DFT results

BaZn3O4 [Cmc21] by r²SCAN → static dielectric constant 12.9
S₄SiV₂ [Fd-3m, no. 227] by r²SCAN+rVV10 → formation energy -1.05 eV/atom
Bi₂InRh₃ (0001) [P6₃/mcm, no. 193] by r²SCAN+rVV10 → work function 4.19 eV
Ti5WO13 [P-1] by HSE06 → theoretical least direct gap 3.69 eV, theoretical band gap with spin-orbit coupling 3.63 eV, density 5.18 g/cm³, energy above competing phases 44 meV/atom
Au₇BrCs₄Rb₄ [P-43m, no. 215] by the Wannier-Mott model (on r²SCAN's masses and permittivity) (remark: by the Wannier-Mott model) → theoretical binding energy of the exciton that the optical gap counts 0.09 eV
Li₂PtSi [F-43m, no. 216] by r²SCAN → density 7.78 g/cm³, energy above competing phases 15 meV/atom, cohesive energy 4.08 eV/atom, states at Fermi level 0.32 per eV per atom
Cl₂Cs₄Se [Cmmm, no. 65] by r²SCAN+rVV10 → magnetic moment 0.00 μB/atom
O₆Pt₂Sn [P2₁/c, no. 14] by HSE06 → theoretical band gap 2.15 eV